In$_{2}$Sr$_{5}$Ge in I4/mcm
functional: r2SCAN meta-GGA
remark: elastically unstable
density ρ: 4.14 g/cm3